Simulation summary

Within PBEsol, Cu4BiP3S4 (space group Pm) is found to have a mean distance from P to its 2 nearest neighbours of 2.192 Å.
K2NaAlAsP (space group Ima2, no. 46) was studied in PBE, where its mean distance from P to its 2 nearest neighbours equals 2.446 Å.
Within PBE, In2B2As3P (space group Fmm2, no. 42) is found to have a mean distance from P to its 2 nearest neighbours of 2.062 Å.
Mg2Zn2Si4P5N3 (space group P1, no. 1) was studied in PBE, where its mean distance from P to its 2 nearest neighbours equals 2.247 Å.